{"formula": "Zr4ZnC2Bi", "sg": "P-6m2", "xc": "MACE-MPA-0 (machine-learned potential)", "volume [Å³/atom]": 18.0}
{"formula": "GaAlNSb", "sg": "Cm", "case": "Cm order with 58% unlike pairs", "xc": "r2SCAN meta-GGA", "remark": "doubtful: a label or description may not fit the structure that was computed", "theoretical band gap [eV]": 0.00}